Calculated properties

When KNa$_{2}$VBr$_{6}$ (space group R3, #146) is calculated with r2SCAN+U+rVV10, the magnetic moment at the V site is 1.86 μB.
When Y$_{5}$Co$_{2}$Ag$_{2}$ (space group P$\bar{1}$, #2) is calculated with r2SCAN meta-GGA, the density of states at the Fermi level is 0.82 per eV per atom.
We ran r2SCAN meta-GGA on Li$_{15}$Ta$_{16}$O$_{48}$ (space group R3, #146) and found that its mean Bader atomic volume of lithium is 3.1 Å3, its mean Bader atomic volume of tantalum is 9.0 Å3 and its mean Bader atomic volume of oxygen is 13.6 Å3.
We ran r2SCAN meta-GGA on CaZrAs$_{2}$ (space group R3m, #160) and found that its plasma frequency ω$_{p}$ is 2.07 eV, its √⟨v_F²⟩ is 4.76 ×10⁵ m/s, its resistivity–mean free path product (ρλ) is 57.1 ×10⁻¹⁶ Ω m², its ħω_p,min is 1.94 eV, its Drude plasma energy (maximum over directions) is 2.14 eV and its figure of merit ρλ along the optimal transport axis is 55.3 ×10⁻¹⁶ Ω m².
We ran r2SCAN+U+rVV10 on KCuVCl$_{6}$ (space group C2, #5) and found that its volume per atom is 25.5 Å^3/atom.
We ran r2SCAN+rVV10 on CuBi (space group Pmma, #51) and found that its CIE 1976 lightness is 80, its redness (a*) is 2, its CIE b* is -1 and its chroma in the CIE L*a*b* colour space is 2.
We ran r2SCAN meta-GGA on FeNi6Cu (space group P-6m2) (remark: metallic, and in good metals electrons carry most of the heat) and found that its B/G is 2.41, its longitudinal sound velocity is 5.95 km s⁻¹, its v$_{t}$ is 3.07 km s⁻¹, its Debye velocity is 3.44 km s⁻¹, its Debye temperature is 463 K and its lower limit of lattice thermal conductivity is 1.4 W m⁻¹ K⁻¹.
When CsNaTcCl$_{6}$ (space group P$\bar{3}$1c, #163) is calculated with HSE06 hybrid DFT, the computed E$_{gap}$ is 3.41 eV.
When CsBaPS4 (space group Pnma) is calculated with r2SCAN+rVV10 shifted to the HSE06 gap, the threshold energy for direct absorption of 1 per micrometer is 4.00 eV, the computed absorption onset relative to the band gap is 0.62 eV, the threshold energy for direct absorption of 10 per micrometer is 4.86 eV, the absorption coefficient at 589 nm from direct transitions is 0.00 per μm and the ideal solar cell efficiency for a 0.5 μm thick absorber with direct absorption only is 0.1 %.
When Ca$_{3}$Zr$_{3}$WN$_{8}$ (space group R$\bar{3}$m, #166) is calculated with r2SCAN shifted to the HSE06 gap, the computed absorption onset relative to the band gap is 0.71 eV, the threshold energy for direct absorption of 10 per micrometer is 2.59 eV, the absorption coefficient at 589 nm from direct transitions is 2.1 per μm and the ideal solar cell efficiency for a 0.5 μm thick absorber with direct absorption only is 15.2 %.
When Y2Cu2Sn (space group Cmmm) is calculated with r2SCAN meta-GGA, the CIE 1976 lightness is 73, the redness (a*) is 4, the CIE b* is -2 and the chroma in the CIE L*a*b* colour space is 4.
When Ac$_{2}$UNpN$_{6}$ (space group Fm$\bar{3}$m, #225) is calculated with r2SCAN meta-GGA, the m*$_{DOS}$ (electrons) is 1.4 m₀, the effective density of states in the conduction band at room temperature is 4.2e+19 cm⁻³, the energy difference from the first conduction band to the next with the same spin is 0.00 eV, the separation between E$_{c}$↑ and E$_{c}$↓ is 0.10 eV, the m$_{h}$ is 0.79 m₀ and the hole density-of-states effective mass is 1.0 m₀.
When ScB$_{2}$C (space group Pbam, #55) is calculated with r2SCAN meta-GGA, the density of states at the Fermi level is 0.20 per eV per atom.
We ran r2SCAN+U shifted to the HSE06 gap on CaFe(SO$_{4}$)$_{2}$ (space group C2/m, #12) and found that its long-wavelength index of refraction is 1.65, its electronic contribution to the dielectric constant is 2.73, its refractive index n (λ = 589 nm) is 1.67, its long-wavelength birefringence is 0.023, its birefringence (λ = 589 nm) is 0.024 and its V-number is 61.
We ran r2SCAN meta-GGA on Y$_{4}$SnGeN$_{2}$ (space group P$\bar{6}$m2, #187) (remark: metallic, and in good metals electrons carry most of the heat) and found that its B/G is 1.67, its longitudinal sound velocity is 5.61 km s⁻¹, its v$_{t}$ is 3.24 km s⁻¹, its Debye velocity is 3.59 km s⁻¹, its Debye temperature is 394 K and its lower limit of lattice thermal conductivity is 0.91 W m⁻¹ K⁻¹.
When MgAl$_{3}$ (space group P6$_{3}$/mmc, #194) is calculated with r2SCAN meta-GGA, the worst-axis resistivity scaling figure of merit ρ$_{0}$ × λ is 8.55 ×10⁻¹⁶ Ω m².
When In$_{5}$Ga$_{2}$Bi$_{2}$ (space group Cmce, #64) is calculated with r2SCAN+rVV10, the smallest gallium–gallium separation d$_{min}$ is 2.62 Å, the d$_{NN}$(In–Ga) is 2.95 Å and the d$_{NN}$(In–Bi) is 3.16 Å.
We ran r2SCAN+U on Tl2WF6 (space group P21/c) and found that its average QTAIM charge of Tl is 0.91 e, its average QTAIM charge of W is 2.72 e and its average QTAIM charge of F is -0.76 e.
We ran r2SCAN meta-GGA on Mg$_{2}$RhZn$_{3}$ (space group R$\bar{3}$m, #166) and found that its smallest zinc–zinc separation d$_{min}$ is 2.52 Å, its d$_{NN}$(Rh–Zn) is 2.58 Å and its d$_{NN}$(Mg–Rh) is 2.95 Å.
We ran r2SCAN meta-GGA on YAu4Sn2 (space group R-3m) and found that its Y 4d PDOS per atom integrated over occupied states is 2.1, its occupied Y 4d band center relative to the Fermi level is -2.86 eV, its Au 5d PDOS per atom integrated over occupied states is 9.7, its occupied Au 5d band center relative to the Fermi level is -4.76 eV, its Sn 5s PDOS per atom integrated over occupied states is 1.5 and its occupied Sn 5s band center relative to the Fermi level is -7.88 eV.
When Fe$_{3}$Ir$_{4}$ (space group I4/mmm, #139) is calculated with r2SCAN meta-GGA, the N(E$_{F}$) with SOC is 0.84 per eV per atom and the cohesive energy per atom with spin-orbit coupling (SOC) is 5.67 eV/atom.
When TlCdCrF$_{6}$ (space group Imma, #74) is calculated with r2SCAN+U, the magnetic moment is 0.00 μB per atom.
We ran r2SCAN meta-GGA on LaAl$_{4}$Am$_{3}$O$_{12}$ (space group C2, #5) and found that its mean Bader atomic volume of lanthanum is 16.3 Å3, its mean Bader atomic volume of aluminum is 3.1 Å3, its mean Bader atomic volume of americium is 16.1 Å3 and its mean Bader atomic volume of oxygen is 11.4 Å3.
We ran r2SCAN+U on RbBaMnO$_{4}$ (space group Pnma, #62) and found that its depth of the opposite-spin VBM below the overall VBM is 1.25 eV and its CBM offset between the two spin channels is 0.81 eV.
When C$_{7}$H$_{11}$NNiO$_{8}$ (space group P$\bar{1}$, #2) is calculated with r2SCAN+U+rVV10, the energy above the hull (EAH) is 109 meV per atom and the density is 1.98 g cm⁻³.
When TiW$_{2}$ (space group P$\bar{3}$m1, #164) is calculated with r2SCAN meta-GGA, the interband contribution to ε$_{2}$ at 3 eV is 18 and the interband contribution to ε$_{2}$ at 5 eV is 25.
We ran r2SCAN meta-GGA on CaAuZn (space group Imm2, #44) and found that its interband contribution to ε$_{2}$ at 3 eV is 5.5 and its interband contribution to ε$_{2}$ at 5 eV is 5.7.
When LaMgRu (space group C2/m, #12) is calculated with r2SCAN meta-GGA, the mean Bader atomic volume of lanthanum is 24.5 Å3, the mean Bader atomic volume of magnesium is 11.6 Å3 and the mean Bader atomic volume of ruthenium is 33.5 Å3.
When CaZrFe$_{4}$Si$_{4}$ (space group P4/mmm, #123) is calculated with r2SCAN meta-GGA, the smallest silicon–silicon separation d$_{min}$ is 2.31 Å, the d$_{NN}$(Fe–Si) is 2.36 Å, the d$_{NN}$(Zr–Si) is 2.91 Å and the d$_{NN}$(Ca–Si) is 2.94 Å.
We ran r2SCAN+rVV10 on TaSeS (space group R3m, #160) and found that its unscreened Drude plasma frequency ħω_p is 2.24 eV, its lowest of the three principal unscreened plasma energies is 0.47 eV, its lowest plasmon energy is 0.80 eV, its onset of interband transitions is 1.34 eV, its width of the transparent region above the plasmon frequency is 0.54 eV and its total solar absorptance of an opaque surface is 70 %.
When CoAl$_{2}$ (space group Fddd, #70) is calculated with r2SCAN meta-GGA, the volume per atom is 13.5 Å^3/atom.
When SrSe2 (space group Pnma) is calculated with r2SCAN+rVV10, the enthalpy of formation is -1.52 eV/atom.